Computed values

Task: estimate the r2SCAN result for the BaVRuO6(11-20) surface in P312 (5.1 Å film) (remark: not the ground state).
Answer: surface energy 0.35 J/m²

Task: estimate the PET-OMat-S (machine-learned potential) result for the MgScNiCu(110) surface in F-43m (4.4 Å film).
Answer: surface energy 1.12 J/m²

Q: What does r2SCAN give for the (100) surface of SrS3 in P-421m (13.3 Å film)?
A: The surface energy is 0.42 J/m².

Q: What does r2SCAN give for the Ti4ZnGeC2(11-20) surface in P-6m2 (4.6 Å film)?
A: The surface energy is 2.35 J/m².